DFT results

Crystal; Space group; Method; Result
Ce3NiS6; Cmc2_1; r2SCAN; "maximum sphere-projected spin moment 1.39 μ_B; ΔE (lowest non-altermagnetic order minus lowest altermagnetic order) -3.9 meV per magnetic atom"
Cr2VS4; Cm; r2SCAN; maximum sphere-projected spin moment 2.68 μ_B
Sc13Sn2; P-1; r2SCAN; maximum sphere-projected spin moment 0.36 μ_B
Ti2FeRh2CuAl2; P-4m2; r2SCAN; maximum sphere-projected spin moment 1.78 μ_B
Fe2TaSn; Fm-3m; r2SCAN; maximum sphere-projected spin moment 1.92 μ_B
Co2Zn2Ga; P4/mbm; r2SCAN; "maximum sphere-projected spin moment 1.35 μ_B; ΔE (lowest non-altermagnetic order minus lowest altermagnetic order) -102 meV per magnetic atom"
Li3Ce2YSe6; C2/m; r2SCAN; maximum sphere-projected spin moment 1.01 μ_B
Ba4Pu3O10; C2/m; r²SCAN+U; maximum sphere-projected spin moment 3.55 μ_B
Ag2Ni(BO3)2; C2/m; r²SCAN+U; maximum sphere-projected spin moment 1.78 μ_B
Ba2V3F10; C2/m; r²SCAN+U; maximum sphere-projected spin moment 2.25 μ_B
Li4CuTaO6; C2; r2SCAN; maximum sphere-projected spin moment 1.00 μ_B
CuCo2F9; C2; r²SCAN+U; maximum sphere-projected spin moment 3.05 μ_B
Cs4FeO3; P-1; r²SCAN+U+rVV10; maximum sphere-projected spin moment 3.21 μ_B
TlMn(SO4)2; P-1; r²SCAN+U; maximum sphere-projected spin moment 3.41 μ_B
Sr2MnN2; C2/m; r2SCAN; maximum sphere-projected spin moment 2.04 μ_B
MnAg2Au; I4/mmm; r2SCAN; maximum sphere-projected spin moment 4.33 μ_B